According to DFT (r2SCAN), P substituting for Al at the Σ5 (210)[001] symmetric tilt grain boundary in RuAl with the CsCl structure (most stable site, solute coverage of 1 atom per 1.19 nm²) has a d_min(P-Ru) at the P solute of 2.31 Å, a d_min(P-Al) at the P solute of 2.66 Å and a Voronoi polyhedral volume of the P solute atom of 11.5 Å3.